Simulation summary

compound, system, functional, remark, result
wurtzite GaN with In on 33.3% of the cation sites, "(0001) film at +2% biaxial strain, one quasi-random Ga32In16N48 cell, lowest unconstrained path found for polarization reversal in 48 formula units", LDA, not checked against measurements, activation barrier for ferroelectric switching 100.6 meV per formula unit
low-cristobalite SiO2(101) with 4.9 single silanol groups per square nanometre, "reaction O-H* + InMe3 → O-InMe2* + CH4 (first ligand exchange), 1.63 nm² cell", rev-vdW-DF2//r2SCAN+rVV10, not checked against measurements, "adsorption energy before reaction (negative if bound) -0.69 eV; energy of the separated products relative to the separated reactants -1.77 eV; E_rxn with the gaseous product still adsorbed, relative to the separated reactants -1.90 eV; desorption energy E_des (gaseous product) 0.14 eV"